DFT results

Task: estimate the PBEsol result for the band of the Si-O stretch of OH bonded to Hf and Si (one mode per cell) at the reacting site before the step O-HfCl3* + iPrOH → O-HfCl2(OiPr)* + HCl (earlier: HfCl4 binds at O-H and loses Cl as HCl) on α-cristobalite SiO2(101) with 4.9 single silanols per nm² (1.6 nm² cell) (remark: not checked against measurements; less sure, as it couples to atoms that were held).
Answer: IR intensity per cell with the field normal to the surface 40 km/mol